First-principles data

Compound & Symmetry & Case & Method & Result & measured \\
\hline
Cu2CoRhO4 & C2/m & - & r²SCAN & density 6.83 g/cc; energy relative to competing phases 14 meV per atom; E$_{coh}$ 4.61 eV/atom & - \\
TiZn$_{2}$O$_{4}$ & I2$_{1}$2$_{1}$2$_{1}$ & - & r²SCAN & density 5.34 g/cc; E$_{coh}$ 5.05 eV/atom & TiZn2O4 (spinel, Fd-3m): density 5.12 g/cm³ \\
Pd2Te3Se3 & R-3m & - & r2SCAN+rVV10 & density 7.64 g/cc; E$_{coh}$ 3.19 eV/atom; Fermi-level density of states 0.557 per eV per atom & - \\
chalcopyrite ZnGeP$_{2}$ & I$\bar{4}$2d & - & r2SCAN+rVV10 & density 4.21 g/cc; E$_{coh}$ 3.49 eV/atom & density 4.17 g/cm³ (chalcopyrite) \\
Zr$_{2}$CO & R$\bar{3}$m & - & r²SCAN & density 6.90 g/cc; E$_{coh}$ 7.43 eV/atom; Fermi-level density of states 0.26 per eV per atom & - \\
Ca3YTe4 & Pm-3m & - & DFT-LDA & density 5.17 g/cc; Fermi-level density of states 0.22 per eV per atom & - \\
Mg$_{4}$LiSb$_{3}$ & R$\bar{3}$m & - & r²SCAN & density 3.63 g/cc; energy relative to competing phases 50 meV per atom; E$_{coh}$ 2.54 eV/atom & - \\
BaSe$_{2}$ & I4/mcm & - & r2SCAN+rVV10 & density 5.25 g/cc; energy relative to competing phases 12 meV per atom; E$_{coh}$ 4.17 eV/atom & BaSe2 (ThC2 type, C2/c): density 4.94 g/cm³ (X-ray diffraction) \\
In$_{5}$Ti$_{3}$ & Cmmm & - & r²SCAN & density 7.32 g/cc; E$_{coh}$ 3.47 eV/atom; Fermi-level density of states 0.627 per eV per atom & - \\
Pb$_{2}$Au & Fm$\bar{3}$m & - & r²SCAN & density 11.98 g/cc; energy relative to competing phases 31 meV per atom; E$_{coh}$ 3.07 eV/atom; Fermi-level density of states 0.65 per eV per atom & - \\
BiAgCs$_{2}$Cl$_{6}$ double perovskite & - & - & r2SCAN+rVV10 & density 4.29 g/cc; energy relative to competing phases -18 meV per atom; E$_{coh}$ 3.16 eV/atom & - \\
RbScSe2 & R-3m & - & r2SCAN+rVV10 & density 4.42 g/cc; E$_{coh}$ 4.48 eV/atom & - \\
ReAl6 & Cmcm & - & r2SCAN+rVV10 & density 5.18 g/cc; energy relative to competing phases 19 meV per atom; E$_{coh}$ 4.55 eV/atom; Fermi-level density of states 0.20 per eV per atom & density 5.1 g/cm³ (X-ray) \\
delafossite InCuO$_{2}$ & - & - & vdW-DF-cx & density 6.36 g/cc; energy relative to competing phases 20 meV per atom & - \\
YLa$_{3}$I$_{2}$O$_{12}$Cl$_{2}$ & P2 & - & r²SCAN & density 5.32 g/cc; energy relative to competing phases 26 meV per atom; E$_{coh}$ 4.92 eV/atom & - \\
ScSI & Pmmn & - & r2SCAN+rVV10 & density 3.83 g/cc; energy relative to competing phases -11 meV per atom; E$_{coh}$ 4.79 eV/atom & - \\
AgInSiTe4 & I-4 & - & r2SCAN+rVV10 & density 5.71 g/cc; energy relative to competing phases -7 meV per atom; E$_{coh}$ 3.19 eV/atom & - \\
LaVCrB6 & Imm2 & - & r²SCAN & density 5.74 g/cc; energy relative to competing phases 43 meV per atom; E$_{coh}$ 6.07 eV/atom; Fermi-level density of states 0.40 per eV per atom & - \\
Ba2BiO2(AsO4) & Cmc21 & - & GGA-PBEsol & density 5.88 g/cc & - \\
BiPdCs & Cmcm & no spin & r2SCAN+rVV10 & density 7.88 g/cc; E$_{coh}$ 3.00 eV/atom; Fermi-level density of states 0.025 per eV per atom & - \\
CaSnS2 & I41/amd & - & r2SCAN+rVV10 & density 3.91 g/cc; E$_{coh}$ 4.40 eV/atom & - \\
Cd$_{3}$Ba$_{4}$Li$_{2}$P$_{6}$ & Cmcm & - & r2SCAN+rVV10 & density 4.84 g/cc; energy relative to competing phases -27 meV per atom; E$_{coh}$ 3.47 eV/atom & - \\
α-ZrNBr & - & - & r2SCAN+rVV10 & density 4.77 g/cc; energy relative to competing phases 43 meV per atom; E$_{coh}$ 5.99 eV/atom & - \\
MgSc$_{3}$N & Pm$\bar{3}$m & - & r2SCAN+rVV10 & density 3.15 g/cc; energy relative to competing phases -1 meV per atom; E$_{coh}$ 4.78 eV/atom; Fermi-level density of states 0.78 per eV per atom & - \\
NdTlTe$_{2}$ & R$\bar{3}$m & - & r2SCAN+rVV10 & density 6.95 g/cc; energy relative to competing phases -31 meV per atom & density 6.9 g/cm³ (α-NaFeO2 type, X-ray density) \\
Pd$_{6}$Lu$_{2}$BH & Fm$\bar{3}$m & - & r²SCAN & density 11.42 g/cc; energy relative to competing phases 80 meV per atom; E$_{coh}$ 4.90 eV/atom; Fermi-level density of states 0.42 per eV per atom & - \\
orthorhombic AgSCN & Pnnm & - & r²SCAN & density 3.40 g/cc; energy relative to competing phases 276 meV per atom; E$_{coh}$ 4.34 eV/atom & AgSCN (C2/c): density 4 g/cm³ \\
TlBaH$_{3}$ & Pm$\bar{3}$m & - & r2SCAN+rVV10 & density 6.65 g/cc; energy relative to competing phases 365 meV per atom; E$_{coh}$ 2.35 eV/atom; Fermi-level density of states 0.24 per eV per atom & - \\
ZnTl$_{6}$S$_{4}$ & P6$_{3}$mc & - & r2SCAN+rVV10 & density 7.69 g/cc; energy relative to competing phases 82 meV per atom; E$_{coh}$ 2.99 eV/atom & - \\
In3Hf2NCl2 & P-3m1 & - & r2SCAN+rVV10 & density 7.47 g/cc; energy relative to competing phases 131 meV per atom; E$_{coh}$ 4.71 eV/atom; Fermi-level density of states 0.34 per eV per atom & - \\
NaCdBi & F-43m & - & r²SCAN & density 6.63 g/cc; energy relative to competing phases 43 meV per atom; E$_{coh}$ 1.79 eV/atom; Fermi-level density of states 0.01 per eV per atom & - \\
Ca$_{2}$O$_{2}$F$_{2}$ & P$\bar{3}$m1 & - & r²SCAN & density 3.05 g/cc; energy relative to competing phases 92 meV per atom; E$_{coh}$ 5.05 eV/atom & - \\